DFT results

r²SCAN gives Co₆NbTi₅ (space group Cmmm, orthorhombic) (at 8 GPa) a lattice constant a of 4.179 Å, a lattice constant b of 12.55 Å, a lattice constant c of 5.931 Å, a density of 7.320 g/cm³, a mean distance to the nearest neighbour of 2.539 Å and a shortest distance from Co to its first shell of neighbours of 2.527 Å.

r²SCAN gives BGaP₂ (space group P3m1, trigonal) (under biaxial strain of +1.6% in the (112̄0) plane) a lattice constant a of 3.546 Å, a lattice constant c of 12.03 Å, a density of 3.654 g/cm³, a mean distance to the nearest neighbour of 2.118 Å, a shortest distance from Ga to its first shell of neighbours of 2.261 Å and a longest distance from Ga to its first shell of neighbours of 2.386 Å.